r2SCAN gives hexagonal CuAuO2 in P6_3/mmc, no. 194 a density of 10.37 g/cm³, a cohesive energy of 3.74 eV/atom and a states at Fermi level of 0.299 per eV per atom.
PBE predicts that hexagonal TaOs3 in P6_3/mmc, no. 194 has a density of 20.57 g/cm³, a cohesive energy of 8.45 eV/atom and a states at Fermi level of 1.30 per eV per atom.
PBE+U gives cubic Mn7O8 in Fm-3m, no. 225 a density of 4.79 g/cm³.
r2SCAN+rVV10 gives tetragonal Hg4MnTe5 in I-4, no. 82 a density of 7.32 g/cm³, an energy above competing phases of 7 meV/atom and a cohesive energy of 2.13 eV/atom.
r2SCAN predicts that rhombohedral LiBaP3O9 in R3, no. 146 has a density of 3.06 g/cm³, an energy above competing phases of 23 meV/atom and a cohesive energy of 5.42 eV/atom.
r2SCAN gives tetragonal NaAlTe2 in I-42d, no. 122 a density of 3.74 g/cm³, an energy above competing phases of -6 meV/atom and a cohesive energy of 3.14 eV/atom.
PBE predicts that Ta3Nb2ReRu4 in R-3m has a density of 13.57 g/cm³, an energy above competing phases of -3 meV/atom, a cohesive energy of 7.61 eV/atom and a states at Fermi level of 0.79 per eV per atom.
r2SCAN predicts that trigonal Eu2BrF3 in P-3m1, no. 164 has a density of 6.67 g/cm³, an energy above competing phases of 40 meV/atom and a cohesive energy of 5.04 eV/atom.